First-principles data

compound & space group & system & method & remark & result \\
\hline
reaction CCHCHCCHC* → CHCCHCHC* + C* on Mo/Si-terminated tetragonal MoSi2(110) & - & - & optB88-vdW//rev-vdW-DF2 & the same calculation in rev-vdW-DF2 missed its lab check & activation barrier relative to the adsorbed reactant 1.76 eV \\
Fd-3m diamond containing 5.5×10²¹ cm⁻³ of substitutional B (3.12% of all C sites) & - & neutral dopants on a regular lattice, r2SCAN cell of the dopant-free crystal, SOC off & LAK on r²SCAN geometries & the same calculation in HSE06 missed its lab check & optical effective mass m*_opt (undoped host, rigid bands, same hole concentration) 0.548 m₀; unscreened plasma energy of the undoped host in the rigid-band approximation at the same hole concentration 3.74 eV \\
germanium & - & C_Ge-F_i pair, at the measured lattice, charge -1, C2v symmetry, local vibrational mode: the 3rd highest of 3 & RPBE & the cell may be too small & harmonic vibrational frequency (64-site supercell, single k-point) 472 1/cm \\
CdS:In (wurtzite, P6₃mc) with In replacing 2.78% of the Cd atoms (5.5×10²⁰ cm⁻³) & - & ordered neutral dopants, r2SCAN+rVV10 lattice parameters of the pristine host, spin-orbit coupling neglected & LAK on r²SCAN geometries & the same calculation in HSE06 missed its lab check & computed Eg(doped) − Eg(undoped), taken between host-like band edges -0.065 eV \\
elemental silicon & - & Bi_Si-Pt_Si pair, M_tot = 0 μ_B at q = +1, M_tot = 1 μ_B at q = 0 & HISS & the spin is unsure; this method missed its lab check & trap level Et − Ev (+1/0) 0.66 eV; trap depth Ec − Et (+1/0) 0.76 eV \\
α-cristobalite SiO2(101) surface with 4.9 single silanol groups per nm² & - & loss peak (mostly the O-H stretch of OH bonded to Si) in the infrared difference spectrum (after less before, reacting groups only, field normal to the surface, 20 cm-1 line width) of the step O-SiH2I* + H2O → O-SiH2(OH)* + HI (earlier: SiH2I2 binds at O-H and loses I as HI), 1.6 nm² surface cell & r²SCAN+rVV10 & such values missed their lab check in r2SCAN+rVV10; the product may have lower forms & harmonic frequency 3838 1/cm \\
aluminum (111) (clean starting surface, added chlorine coverage 7.3 nm⁻²) & - & recoil ejection of AlCl from the surface, kick along the outward normal to the group fragment of 1 Al and 1 Cl as a whole with ligands that it shared with its neighbours, which has 8 Al-Al and 1 Cl-Al bonds to the surface and whose Al lies 5.72 Å below the highest atom, 0.83 nm² cell at 0 K & DFT-r2SCAN & this method missed its lab check on differences between elements' cohesive energies & frozen-atom removal energy (to take neutral fragment of 1 Al and 1 Cl far away with every atom frozen) 2.63 eV \\
hydroxylated monoclinic ZrO2(-111) surface (4.5 bridging OH/nm²) & - & F atom (bonded to C; accepting an H bond from O; one of 3 alike) of intact adsorbed hexafluorobutadiene, adsorption density 0.75 nm⁻² & r²SCAN ΔSCF on r²SCAN+rVV10 geometries & not checked against measurements; less sure, as electrons probably drifted into a level that the hole pulls down & EB(F 1s) minus mean EB of the 3 F bonded to C in gaseous C4F6 -2.60 eV; ΔBE_final(F 1s) vs. F bonded to C in gas-phase C4F6, averaged over 3 atoms of this kind -1.64 eV \\
aluminum silicate model compound SiF3-OAl(OH)2(H2O) undergoing Si–O cleavage by HF in aqueous medium & - & with 3 extra explicit water molecules and 1 M etchant, via an associative route & PBE0-D3(BJ)/SMD//B3LYP-D4 & this method missed its lab check; the metal has fewer neighbors than in many solids, so may react far more easily than its film; the metal may hold too few waters; forms with a further bridge, which can be much lower, were left out & ΔG‡ at 25 °C (maximum rise in G from the reactants or any prior minimum) 50.2 kJ/mol; per-bond log10 TST rate (rate in s⁻¹) for 1 M etchant at T = 25 °C 4.0 \\
Mn atom inserted into amorphous HfO2 & - & Fermi level at the middle of the band gap & HSE06 on r²SCAN geometries & not checked against measurements; a learned potential made the glass & thermodynamically stable charge state 2 e \\
P_Si substituent at a Si dangling-bond site with three N back-bonds near the Si3N4/polar-GaN interfaces & - & 5.1 Å into amorphous Si3N4 from interface 2 (N face, (000-1), of GaN) & DFT-HSE06 & one site in one model; one charge is only metastable; this method missed its lab check & 0/-1 CTL relative to the GaN VBM 3.23 eV; -1/-2 CTL relative to the GaN VBM 3.54 eV \\
otherwise clean InSb(110) & - & reaction AsH2C(CH3)3(g) + CH3* → AsHC(CH3)3* + CH4(g) (exchange with a surface group; the molecule's H atom bonds to the surface group's C atom, and the rest of the molecule stays on the surface) at a surface In atom, a neighbouring Sb bears H, 1.80 nm² cell & transition-state theory on r²SCAN+rVV10 & not checked against measurements & log10(k/s⁻¹) from the adsorbed state at 300 °C 3.3; log10(k/s⁻¹) from the adsorbed state at 400 °C 4.7; log10(k/s⁻¹) from the adsorbed state at 500 °C 5.7 \\
gas-phase oxidative addition Mo(EtCp)2 + HI → MoH(EtCp)2I & - & - & PBE0-D3(BJ)//ωB97X-D3(BJ) & the same calculation in ωB97M-V missed its lab check on transition metals' reaction enthalpies & enthalpy change of the reaction at 298 K -196.3 kJ/mol \\
2H-moly disulfide & P63/mmc & Se_S, 2H polytype, at the measured lattice, charge 0, atom: S with 3 Mo at 2.40 Å, 3.4 Å from the defect & r²SCAN ΔSCF & such values missed their lab check, which had only other elements & S 2p core-level shift relative to the perfect crystal 0.02 eV; initial-state component of the sulfur 2p XPS chemical shift, referenced to the defect-free host 0.02 eV; ΔEB(S 2p) due to final-state effects (vs. the pristine host) 0.00 eV \\
freestanding (-111)-oriented monoclinic ZrO2 (P21/c) thin film with a thickness of 6 cation layers & - & with 2 H2O taken up on each face, doped with 1 La for Zr and 1 interstitial H per 44 Å² cell, dopants in the middle layers & LDA on r²SCAN+rVV10 geometries & not checked against measurements & energy to dissolve hexagonal La2O3 along with H2O in the host and precipitate monoclinic ZrO2 0.421 eV per La \\
4H-carborundum & P63mc & B_Si-Mg_Si pair, 4H polytype, charge -2, spin 1/2, on the quasi-cubic site of Si and the quasi-cubic site of Si, about C1 symmetry, nucleus: Si with 4 C at 1.87 to 1.90 Å, 4.36 Å from the atom with the most spin & DD-PBE0 on HSE06 geometries & the isotropic part lacks core polarization & ²⁹Si isotropic hyperfine coupling constant -11.7 MHz; axial spin-dipolar term b of the ²⁹Si A-tensor (A∥ = a_iso + 2b) -2.55 MHz \\
a single Ti adatom at an A step (with a square microfacet) of Ir(111) & - & - & transition-state theory on PBEsol with r²SCAN+rVV10's prefactor & the same calculation in r2SCAN+rVV10 missed its lab check on barriers; the prefactor is assumed, and may be tenfold off & exchange rate per path for step descent at 25 °C 0.0014 s⁻¹; exchange rate per path for step descent at 100 °C 1.8 s⁻¹; exchange rate per path for step descent at 250 °C 6000 s⁻¹; exchange rate per path for step descent at 400 °C 550000 s⁻¹ \\
hafnium(IV) silicate & I41/amd & Co_Hf, q = 0, S = 5/2, approximate Cs symmetry & PBEsol on HSE06 geometries & - & total spin population on the Co atoms 3.07 electrons; total spin population on the Hf atoms 0.01 electrons; total spin population on the O atoms 1.89 electrons; total spin population on the Si atoms 0.03 electrons \\
reaction Co(iPr-amd)2* → Co(CH3CH(CH3)NC(CH2)NCH(CH3)CH3)(iPr-amd)* + H* on Si-terminated CoSi2(111) precovered with 4.0 I per nm² & - & 1.49 nm² cell, iPr-amd: N,N'-diisopropylacetamidinate & harmonic transition-state theory on rev-vdW-DF2 & this method missed its lab check on clean surfaces' barriers; any barrier to entering the layer is left out; may be too fast, as any rise to the separated fragments isn't counted & common logarithm of the reaction probability per surface collision from the gas phase at 300 °C, layer blocking not included -8.0 \\
trinickel silicide & Pm-3m & Mn_Ni & DFT-r2SCAN & - & QTAIM atomic charge q(Mn) 0.64 e; local magnetic moment on Mn 3.23 μ_B; relaxation volume 3.6 Å³; shortest Mn-Ni interatomic distance 2.45 angstrom; shortest Mn-Si interatomic distance 2.55 angstrom \\
a shorted capacitor of wurtzite Al0.67Sc0.33N (0001) between W(110) electrodes & - & 8 cation planes thick, ordered alloy with zigzag chains of the rarer cation, bcc W strained to fit the film, abrupt single-domain model, with 2/3 N added for each outermost cation at its top interface, polarized toward the top interface & r²SCAN+rVV10 & the same calculation in HSE06 missed its lab check & Φn (P pointing away from the interface) 0.93 eV; electron barrier height for polarization directed toward the interface 2.03 eV; hole injection barrier at the electrode from which the polarization points away 2.43 eV; hole injection barrier at the electrode to which the polarization points 1.33 eV \\
H3PO4-induced splitting of the Si–N bond in a water-solvated silicon nitride cluster (SiF3-NHSiH3) & - & with 6 extra explicit water molecules and 1 M etchant, via an associative route & LC-ωPBE-D3(BJ)/SMD//B3LYP-D4 & this method missed its lab check; ωB97M-V's Si-N barriers are far below those from measured etch rates & ΔG‡ at 25 °C (maximum rise in G from the reactants or any prior minimum) 45.7 kJ/mol; per-bond log10 TST rate (rate in s⁻¹) for 1 M etchant at T = 25 °C 4.8 \\
aqueous cleavage of the Ti-N bond of Ti(OOH)(OH)2-NHTi(OH)3 (a cluster model of titanium nitride in peroxide) by H3PO4 & - & explicit solvation by 3 further H2O, 1 mol dm⁻³ etchant, mechanism in which the metal first coordinates the new ligand & PBE0-D3(BJ)/SMD//B3LYP-D4 & this method missed its lab check; the change with temperature is unreliable; the metal has fewer neighbors than in many solids, so may react far more easily than its film; the metal may hold too few waters; ωB97M-V's barriers on metals are below measured ones; forms with a further bridge, which can be much lower, were left out & per-bond log10 TST rate (rate in s⁻¹) for 1 M etchant at T = 80 °C 7.9; per-bond log10 TST rate (rate in s⁻¹) for 1 M etchant at T = 160 °C 8.7 \\
transfer of the cyclic CCHCHCHCH ligand from adsorbed Mo(cyclo[CCHCHCHCH])(CO)2(NO) to the Mo(321) surface, giving Mo(CO)2(NO)* and cyclo[CCHCHCHCH]* & - & - & rev-vdW-DF2 & this method missed its lab check; an adsorbate's ring lies on the surface, and has nearly left its metal & activation barrier relative to the adsorbed reactant 1.28 eV \\